First-principles data

Al6 Ni1 Ti1 in C2/m, monoclinic, 83% unlike-species pairs, C2/m ordering; BLYP (remark: doubtful: it includes the strain energy of another functional's geometry); E_rel (reference: C2/m ordering, 50% unlike pairs) -0.342 meV/atom